DFT results

According to r²SCAN, Cu2SnSb (Amm2) (remark: doubtful: it includes the strain energy of another functional's geometry) has a ΔHf of 0.13 eV/atom.